{"formula": "+6%-strained molybdenum (110) surface with adsorbed O atoms", "xc": "the mean of r²SCAN and BEEF-vdW", "adsorption energy of oxygen at a coverage of 1/4 ML [eV]": -4.29, "adsorption energy of oxygen on increasing the coverage from 1/4 to 1/2 ML [eV]": -4.02, "differential adsorption energy of oxygen on going from 1/2 to 1 monolayer [eV]": -3.58, "change in surface work function upon adsorption of 1/4 ML [eV]": 0.02, "vertical vibrational frequency of oxygen at a coverage of 1/4 monolayer [1/cm]": 414, "energy to exchange the top two layers with adsorbed oxygen [eV/atom]": 0.00}
{"formula": "oxygen on a monolayer of Rh on Ir on Ag(111) at +2% strain", "xc": "BEEF-vdW (VASP, free layers: 2, k points: 12, layers: 4)", "adsorption energy of oxygen at a coverage of 1/4 ML [eV]": -2.29, "adsorption energy of oxygen on increasing the coverage from 1/4 to 1/2 ML [eV]": -1.79}
{"formula": "O_ads on Re(0001) covered with one monolayer of Mo", "xc": "the mean of r²SCAN and BEEF-vdW", "adsorption energy of oxygen at a coverage of 1/4 ML [eV]": -4.36, "adsorption energy of oxygen on increasing the coverage from 1/4 to 1/2 ML [eV]": -4.22, "differential adsorption energy of oxygen on going from 1/2 to 1 monolayer [eV]": -3.42, "change in surface work function upon adsorption of 1/4 ML [eV]": 0.00, "vertical vibrational frequency of oxygen at a coverage of 1/4 monolayer [1/cm]": 516, "energy to exchange the top two layers with adsorbed oxygen [eV/atom]": 0.48}
{"formula": "O adlayer on a monolayer Cu film on Ru(0001) under an imposed strain of +3%", "xc": "BEEF-vdW (VASP, free layers: 3, k points: 16, layers: 6)", "adsorption energy of oxygen at a coverage of 1/4 ML [eV]": -1.77, "adsorption energy of oxygen on increasing the coverage from 1/4 to 1/2 ML [eV]": -0.72, "differential adsorption energy of oxygen on going from 1/2 to 1 monolayer [eV]": 0.55}
{"formula": "O_ads on Os/Ir(111) capped with one monolayer of Al", "xc": "BEEF-vdW (VASP, free layers: 2, k points: 12, layers: 4, spin orbit: False)", "adsorption energy of oxygen at a coverage of 1/4 ML [eV]": -4.66, "vertical vibrational frequency of oxygen at a coverage of 1/4 monolayer [1/cm]": 466}
{"formula": "oxygen on a monolayer of Ir on Pt on Ru(0001)", "xc": "the mean of r²SCAN and BEEF-vdW", "adsorption energy of oxygen at a coverage of 1/4 ML [eV]": -1.89, "energy to exchange the top two layers with adsorbed oxygen [eV/atom]": 0.057}
{"formula": "O_ads on Ru/Ir(111) capped with one monolayer of Pd", "xc": "the mean of r²SCAN and BEEF-vdW", "adsorption energy of oxygen at a coverage of 1/4 ML [eV]": -0.85, "adsorption energy of oxygen on increasing the coverage from 1/4 to 1/2 ML [eV]": -0.17, "differential adsorption energy of oxygen on going from 1/2 to 1 monolayer [eV]": 1.02, "change in surface work function upon adsorption of 1/4 ML [eV]": 1.1, "vertical vibrational frequency of oxygen at a coverage of 1/4 monolayer [1/cm]": 443, "energy to exchange the top two layers with adsorbed oxygen [eV/atom]": -0.12}
{"formula": "-2%-strained ruthenium (0001) surface with adsorbed O atoms", "xc": "r²SCAN (VASP, free layers: 2, k points: 12, layers: 4)", "adsorption energy of oxygen at a coverage of 1/4 ML [eV]": -2.89, "change in surface work function upon adsorption of 1/4 ML [eV]": 0.18}